Ti2SnSr3O9 (P-3m1) | PBE | theoretical smallest direct gap 2.791 eV
PbSrTi2O6 (Fm-3m), on the lattice of BaSrTi2O6 | revPBE | theoretical smallest direct gap 1.950 eV